Simulation summary

Within PET-MAD-S 1.6 (machine-learned potential), a neutral S vacancy in Pb6S2SeTe3 [C2/m] (36-atom cell, from the pure elements) is found to have a defect formation energy of 2.48 eV.

Within r2SCAN, a neutral Oᵢ center in ScBiRu₂O₆ [#146] (30-atom cell, from the pure elements) is found to have a defect formation energy of -0.23 eV.

Within PBEsol, a neutral Si(Co) center in Cu₂CoSiO₅ [#12] (36-atom cell, from the pure elements) is found to have a defect formation energy of -3.41 eV.

Within HSE06, a neutral V(Ba) center (site 2 of 2) in LiBa₃Ru₂O₉ [#164] (30-atom cell, from the pure elements) (remark: doubtful: it includes the strain energy of another functional's geometry) is found to have a defect formation energy of 7.78 eV.